First-principles data

r2SCAN+rVV10 predicts that the removal of one surface atom as H2O(g) on otherwise bare amorphous HfO2 slab carrying 7.5 adsorbed HCl per nm² (1.20 nm² cell) (remark: not checked against measurements; a rebuilt layer, which a real surface needn't reach; an upper bound; one patch of a glass that a learned potential made) has a removal energy (at the easiest site found, with any ligands taken from the surface) of 1.25 eV.
DFT (PBEsol) gives an NbOI2-type monolayer of NbOI2 (at +4% biaxial strain, relaxed from a polar start) (remark: not checked against measurements) a lattice constant along the metal-oxygen chain axis of 4.014 Å, a lattice constant along the halogen-bridged axis of 7.765 Å, a thickness between its outer atomic planes of 4.45 Å, a metal dimerization (long minus short metal-metal distance across the halogen bridges) of 1.271 Å, an in-plane 2D polarization of 188 pC/m and an effective charge of a metal atom over its polar displacement of 8.7 e.
hybrid DFT (HSE06) predicts that Pd on Ga's site in beta-Ga2O3 in C2/m (charge -1, spin 1, on the Ga site with 6 O at a mean 2.00 Å, about Cs symmetry, nucleus: Ga with 6 O at 1.95 to 2.10 Å, 3.1 Å from the atom with the most spin, mean of 2 alike) (remark: the isotropic part lacks core polarization) has an isotropic ⁶⁹Ga hyperfine coupling a of -9.57 MHz and an axial ⁶⁹Ga hyperfine coupling b (A∥ = a + 2b) of 0.35 MHz.
harmonic transition-state theory on rev-vdW-DF2 gives the reaction Pt(CH3)3(Cp)* → Pt(cyclo[CCHCHCHCH])(CH3)3* + H* on Si-terminated PtSi(011) (axes b < a < c) precovered with 17.7 Pt per nm² (1.58 nm² cell) (remark: this method missed its lab check on clean surfaces' barriers; the surface itself rearranges; may be too fast, as any rise to the separated fragments isn't counted) a log10 of the reaction probability per collision from the gas (300 °C) of 0.0.
r2SCAN+rVV10 with HSE06 band edges predicts that F(Se) in ordered GeSe0.25S0.75 in P-1 (an ordered alloy) (remark: this method missed its lab check on levels) has a zero phonon line (electron capture at charge 0) of 0.98 eV, a relaxation energy (electron capture at charge 0) of 0.68 eV and a classical barrier to nonradiative capture (electron capture at charge 0) of 0.03 eV.
PBEsol on HSE06 geometries gives the (N(O) + Sr(Hf)) complex in ordered Hf0.5Zr0.5O2 in Pc (polar orthorhombic phase, Hf and Zr in alternate (001) planes, charge +2, spin 1/2, on the O site with 2 Hf and 1 Zr at a mean 2.11 Å, about C1 symmetry, nucleus: Zr with 7 O at 2.05 to 2.44 Å, 3.3 Å from the atom with the most spin) a quadrupole coupling eQVzz/h of ⁹¹Zr of -57.1 MHz and a net spin on the atom (in its Voronoi cell) of 0.009 electrons.
DFT (r2SCAN) predicts that an O atom (bonded to 1 Ga and 3 Zn; 3.71 Å from the defect) at an O vacancy (charge 0; the missing O was bonded to 1 Ga and 2 Zn; nearest metals Zn at 1.3 Å, Ga at 1.6 Å, Ga at 2.8 Å, Zn at 2.9 Å and Zn at 3.4 Å) in amorphous In-Ga-Zn oxide (In:Ga:Zn = 1:3:6) (remark: such values missed their lab check; a learned potential made the glass) has a quadrupole coupling C_Q of ¹⁷O of 5.72 MHz and a field-gradient asymmetry η of 0.57.
r2SCAN+rVV10 predicts that the clean ZrN(100) surface with an adsorbed Sb_5 cluster (unreacted with the surface) (remark: this method missed its lab check; the program warned about an electronic state; the flat form isn't level) has an energy of the heaped or upright form less the flat-lying form of 0.78 eV.
ωB97X-D3(BJ) predicts that the product complex of the gas-phase ligand exchange Ta((CH3)3CN)(N(CH3)2)3 + BCl3 → Ta((CH3)3CN)(N(CH3)2)2Cl + BCl2N(CH3)2 (singlet) has a B-N distance (bond that the reaction forms) of 1.58 Å and a B-N Mayer bond order (bond that the reaction forms) of 0.86.
r2SCAN molecular dynamics gives the O knock-on in indium gallium zinc oxide (layered, Ga/Zn-ordered structure, axes b < a < c, bonded to 3 In and 1 Zn, 182-atom cell at 0 K, kicked about 3° off [-100], 30° from pointing at a bonded neighbour, on a line that passes 1.1 Å from the In atom 1.9 Å ahead) (remark: this method missed its lab check in oxides; may be off, as a trajectory didn't conserve energy well; the damage is inferred, as a replacement chain ran right across the periodic cell; may depend on the k-points and the cell's size; from the kinematics of one head-on collision with a free atom) a minimum H ion energy to give the threshold recoil (for any lasting damage) of 73.5 eV, a minimum He ion energy to give the threshold recoil (for any lasting damage) of 25.6 eV, a minimum B ion energy to give the threshold recoil (for any lasting damage) of 17.0 eV, a minimum F ion energy to give the threshold recoil (for any lasting damage) of 16.5 eV, a minimum Ar ion energy to give the threshold recoil (for any lasting damage) of 20.1 eV and a minimum As ion energy to give the threshold recoil (for any lasting damage) of 28.3 eV.
DFT (r2SCAN) predicts that 4H-SiC (space group P6₃mc) in which V replaces 2.78% of the Si atoms (1.3×10²¹ cm⁻³) (periodic array of neutral dopants, site beside 4 C (quasi-cubic), at the undoped r2SCAN lattice, site symmetry m, no spin-orbit coupling) (remark: not checked against measurements; another form is close in energy, and other methods may prefer it; other states lie between the host-like edges) has a computed change in the band gap on doping (between the host-like band edges) of 0.054 eV.
rev-vdW-DF2 with HSE06 band edges gives Mo(i) in ordered Mg0.75Cd0.25Te in P-43m (an ordered alloy, with the pure elements as reservoirs) (remark: a lower state may be missing; not checked against measurements) a formation energy with Fermi level in mid gap of 4.16 eV and a most stable charge with Fermi level in mid gap of 1 e.
rev-vdW-DF2 predicts that the reaction CH3N(CH3)CH2CH2N* → CH3N(CH2)CH2CH2N* + H* on Co/Si-terminated CoSi2(110) has a C-H distance in the transition state (breaking bond) of 1.63 Å, a magnitude of the transition state's imaginary frequency (rigid slab) of 852 cm-1, a net Bader charge on the adsorbate in the transition state of -1.41 e and a zero-point correction to the forward barrier of -0.20 eV.
DFT (r2SCAN) gives copper dialuminide in I4/mcm (C16 structure, in tension along [100], other stresses relaxed) a lowest phonon frequency (over a small supercell's wavevectors without the translations, negative if imaginary, at 8.8% tensile strain) of 2.75 THz.
r2SCAN+rVV10 predicts that the reaction O-H* + AlMe2(OiPr) → O-AlMe(OiPr)* + CH4 (first ligand exchange) on hydroxylated wurtzite ZnO (10-10) with terminal OH, bridging OH and H2O densities of 3.0, 3.0 and 3.0 nm⁻² respectively (1.34 nm² cell) has a length of the new Al-O bond in the product of 1.67 Å.
RPBE on r2SCAN geometries gives Pd(i) migration in zirconium in P63/mmc (remark: not checked against measurements; activation energies built on it missed their lab check) a migration barrier (in all three dimensions) of 0.11 eV.